DFT results

SiGeO₄ (Cmmm), (1 0 0) surface plane, 12.3 Å thick film by PBE0@PBE -> IP 9.86 eV
Ti₃MoN₂ (Imm2) by PBEsol -> volume per atom 12.2 Å³ per atom
SnGePCl (Pmn2₁), two-dimensional structure, 1-layer by LDA -> EA 4.51 eV
HfZrSi₂ (Pmn2₁), (1 0 0) surface plane, 3.8 Å thick film by PET-OMAD-S (machine-learned potential) -> γ_surf 2.05 J m⁻²
alpha-tungsten, (1 1 0) surface plane, 4.5 Å thick film by PET-OMat-S (machine-learned potential) -> γ_surf 3.01 J m⁻²; vs experiment: W (Im-3m): mean surface energy = 2.8 J/m² (crystal-vapor)
aluminum selenide (Cc), (0 1 0) surface plane, 6.7 Å thick film by SCAN -> EA 3.61 eV
Hf₃Zr₃N₆S₂O (Cm) by r2SCAN -> hole eff. mass (directional harmonic avg.) 0.631 m₀, ΔE_mix vs. Cm HfZrN₂O and Cm HfZrN₂S 53.14 meV per atom
NaLi3TiSe4 (P-43m) by PBE -> volume per atom 26.5 Å³ per atom
calcite-type iron borate, Si on the B site, 25% Si-doped by PBEsol (remark: not the ground state) -> total magnetic moment per cell 19 Bohr magnetons, maximum local spin moment 3.773 Bohr magnetons
cuprostibite (dicopper antimonide), Co on the Cu site (12-fold site), doped at 1 in 16, biaxially strained by -1.5% in the (001) plane by r²SCAN+rVV10 -> density of states N(E) averaged over approximately EF ± 0.4 eV 0.329 states/eV per atom, electron spin polarization in an energy window around EF -9.99 %
W12TaMo (P-1) by r2SCAN -> density of states N(E) averaged over approximately EF ± 0.4 eV 0.388 states/eV per atom, ΔE_mix vs. C2/m W₆Mo and C2/m W₆Ta -11.69 meV per atom
marcasite-type FeSe2 (Pnnm), Sb substituting for Se, 1 in 16 by PBE (remark: doubtful: the moment doesn't fit the electron count, so bands are partly filled on this k-mesh) -> calculated E_LUMO − E_HOMO 0.000 eV
BiSbSeTe₂ (R3m), As on the Se site, 25% As-doped by PBE+D3(BJ) -> cell parameter a 4.213 Å, c-axis lattice parameter 29.41 Å, average distance from the impurity site to the 6 nearest atoms 2.978 Å, relative change in volume per atom -1.746 %
In2SeS (Pmn21), (100) surface, 8.2 Å film by PBE -> avg. NN distance rNN 2.533 Å, distance between the top and bottom atomic planes of the slab 6.859 Å, minimum interatomic distance 2.410 Å
La2YNbO7 (Ama2) by SevenNet-0 (machine-learned potential) (remark: doubtful: the cell and its end members may not have kept one structure) -> ΔE_mix vs. Cmcm La₃NbO₇ and Cmcm Y₃NbO₇ -10.86 meV per atom
YTeF (P4/nmm), (1 0 0) surface plane, 12.2 Å thick film by PBE0@PBE -> calculated E_gap 2.38 eV
NaSnSb (P6₃mc) by PBEsol -> cell parameter a 4.317 Å, c-axis lattice parameter 11.51 Å, mass per unit volume 4.708 g cm⁻³, avg. NN distance rNN 3.011 Å, minimum interatomic distance 2.889 Å
silver iodate (P6₃), W on the I site, 16.7% W-doped by r2SCAN -> total magnetic moment per cell 0.991 Bohr magnetons, maximum local spin moment 0.070 Bohr magnetons
GeSi₁₅ (Amm2), neutral Si monovacancy (site 6 of 8), Si-rich limit, 32-atom supercell by PET-OMat-S (machine-learned potential) -> defect formation energy 3.57 eV
Fe₂CoNi (P4/mmm), (1 1 0) surface plane, 8.1 Å thick film by PBE -> density of states N(E) averaged over approximately EF ± 0.2 eV 0.800 states/eV per atom, electron spin polarization in an energy window around EF -57.75 %, maximum local spin moment 2.859 Bohr magnetons
aurostibite (gold diantimonide), (0 0 1) surface plane, 6.7 Å thick film by PBEsol -> density of states N(E) averaged over approximately EF ± 0.2 eV 0.622 states/eV per atom
Ti₂SnS₃Se₃, two-dimensional structure by r2SCAN (remark: doubtful) -> EA 5.79 eV
MoSSe (Cm) by r²SCAN+D3(BJ) -> volume per atom 19.2 Å³ per atom
HfO2 (P42/nmc), (100) surface, 3.5 Å film by r2SCAN -> IP 6.42 eV
hcp copper (P6₃/mmc), (0001) surface plane, 8.2 Å thick film by PBE (remark: doubtful: it includes the strain energy of another functional's geometry) -> γ_surf 1.30 J m⁻²; vs experiment: Cu (Fm-3m): mean surface energy = 1.7 J/m² (solid-vapor)
HgZnSe₂ (P3m1), (112̄0) surface plane, 6.2 Å thick film by r2SCAN -> calculated Eg^dir 1.820 eV
PdNiGeSi (Pmc2₁) by PBE -> cell parameter a 3.469 Å, lattice constant b 6.062 Å, c-axis lattice parameter 5.480 Å, mass per unit volume 7.662 g cm⁻³, avg. NN distance rNN 2.374 Å, minimum interatomic distance 2.355 Å
Au₃AgCu₂Sn₂ (Pm) by revPBE+SOC (remark: doubtful: it includes the strain energy of another functional's geometry) -> formation energy per atom -0.03 eV/atom
SnSi₃C₄ (P3m1), neutral Si on the C site (site 3 of 4), -1.5% biaxial strain in the (0001) plane of the ordered structure, 32-atom supercell by PBEsol -> average outward displacement of the defect's nearest neighbors 0.220 Å, largest atomic shift in the host crystal 0.289 Å
LaCu₃Ni₂ (Cmmm) by LDA -> polycrystalline longitudinal sound velocity 5.023 km/s, S-wave velocity of the polycrystalline material 2.566 km/s, Debye temperature ΘD from the average sound velocity 354.2 K; vs experiment: LaCu3Ni2 (Haucke compound, P6/mmm): Debye temperature = 322.9 K (polycrystal, calorimetric, low-temperature calorimetry)
Sn3ZnO4 (Pmm2), sheet, 2 layers by PBE+D3(BJ) -> calculated Eg^dir 1.641 eV
GST124 (R3̄m), (101̄1) surface plane, 3.7 Å thick film by WC -> vacuum work function 4.86 eV